First-principles data

DFT (r2SCAN) predicts that rhombohedral SnGeSi3 in R3m has a mean density of states in a window of roughly ±0.4 eV centred on EF of 0.038 states/eV per atom.

DFT (PBE) predicts that a neutral Co-on-S antisite (4-fold site) in tetragonal Co9S8 (nonacobalt octasulfide) in I4/mmm (34-atom cell, S-rich) has a formation energy E_f of 5.2 eV.

PBE+D3(BJ) predicts that Sb substituting for Se in a sheet of Al2SeS (1 in 9) (remark: doubtful) has a net spin magnetic moment per cell of 0.999 Bohr magnetons.

PET-OMAD-S (machine-learned potential) predicts that the (001) surface of rock-salt TiN in Fm-3m (4.2 Å film) has a specific surface energy of 1.4 J m⁻².

DFT (r2SCAN) gives C substituting for N (next to 3 V) in Al3V3N8 in P-6 (12.5% C) (remark: doubtful: the average over energy may be far from the value at the Fermi level itself, and can even change the other way) a mean density of states in a window of roughly ±0.4 eV centred on EF of 0.104 states/eV per atom.

DFT (PBEsol) predicts that trigonal CdHgSTe(11-20) in P3m1 (4.4 Å film) has a calculated bandgap energy of 1.8 eV.

LAK gives tetragonal SnSiGe2 in P-4m2 (remark: doubtful: it includes the strain energy of another functional's geometry) a mixing enthalpy with respect to F-43m SiGe and F-43m SnGe of 65.69 meV per atom.

HSE03 gives trigonal GeSi2(11-20) in P3m1 (3.9 Å film, hydrogen-capped) a calculated minimum direct band gap of 2.680 eV.